## ordered Cd0.5Hg0.5S (P3m1, #156), ε_biax = +1.5% in the (0001) plane, all other strains zero
DFT (PBEsol) results
remark: without LO-TO splitting
ω_max(Γ): 278 1/cm

## Ba2TiPbO6 (barium titanium lead oxide) (P4/mmm, #123)
revPBE results
remark: doubtful: it includes the strain energy of another functional's geometry
formation enthalpy: -2.15 eV atom⁻¹